First-principles data

| Formula | Space group | Method | Remark | Mixing energy relative to Ti and Al in the P63/mmc structure [meV atom⁻¹] |
|---|---|---|---|---|
| TiAl5 intermetallic | P-62m | MACE-MPA-0 (machine-learned potential) | - | -141.1 |
| Ti5Al intermetallic | P-62m | GGA-PBEsol | doubtful: it includes the strain energy of another functional's geometry | -162.5 |